First-principles data

interstitial H near the a-Al2O3/a-In3GaZn2O8 interface, 2.8 Å inside a-In3GaZn2O8 from interface 1, coordinated by 1 O (q = +1) or by 1 In and 1 Zn (q = -1) by DFT (r2SCAN) (remark: one site in one model; a metastable level in HSE06; the glass itself may hold the carrier; the same calculation in HSE06 missed its lab check) -> transition level above valence band of amorphous In3GaZn2O8 (0/-1) 0.61 eV
O vacancy in the vicinity of the a-In3GaZn2O8/a-HfO2 interface, site in the amorphous In3GaZn2O8 film, 2.9 Å off interface 1, bonds to 2 gallium and 2 indium by DFT (r2SCAN) (remark: one site in one model; one charge is only metastable; the glass itself may hold the carrier; includes a wider rearrangement of the stack; not converged with the cell's size; a lower structure may be missing; the same calculation in HSE06 missed its lab check) -> transition level above valence band of amorphous In3GaZn2O8 (+2/0) 1.75 eV